r²SCAN gives Mg2IrIn (space group F-43m) a calculated energy gap of 0.00 eV.